First-principles data

ordered W0.5Mo0.5Se1.5Te0.5 in P-3m1, I replacing Te, 1 in 8; r2SCAN+D3(BJ); cell parameter a 3.353 Å; length of lattice vector c 26.79 Å; avg. dopant–NN distance (3 neighbors) 2.778 Å; per-atom volume change ΔV/V0 0.270 %
(11-20) RbZnP surface in P6_3/mmc, 6.1 Å film; HISS; theoretical minimum direct energy gap 1.978 eV
YFe6Ga6 in Immm, neutral Fe on the Ga site (site 2 of 3), 26-atom cell; HSE; mean density of states in a window of roughly ±0.4 eV centred on EF 0.372 states/eV per atom; near-EF spin polarization -17.27 %; total spin magnetic moment of the cell 34.08 μB; largest atomic spin magnetic moment 3.292 μB
ordered Co2FeSi0.75Ge0.25 in Pm-3m; LAK; V/N 11.6 A^3/atom
Ti6CSb in R-3, Sn substituting for Sb, 1 in 4; HSE; energy of substitution 0.48 eV
Hf4Fe2PdPtSb4 in I-4; GGA-PBEsol; V/N 19.4 A^3/atom
RhNi4Cu15 in P4/mmm, Fe replacing Ni (site 2 of 2), 25% Fe; r2SCAN+rVV10; mean density of states in a window of roughly ±0.4 eV centred on EF 0.697 states/eV per atom; near-EF spin polarization -13.48 %; total spin magnetic moment of the cell 3.135 μB; largest atomic spin magnetic moment 3.131 μB
SrPtAuSn2, (100) thin film, about 9 Å thick (on the ordered crystal's own axes), with In for the outermost Sn; r²SCAN (remark: doubtful); mean density of states in a window of roughly ±0.2 eV centred on EF 0.507 states/eV per atom